Calculated properties

## VCuAuAgTe4 [P222]
r2SCAN+SOC results
energy of mixing ΔE_mix (reference states: Ag2CuVTe4 and Au2CuVTe4, both in space group P-42m): -0.331 meV per atom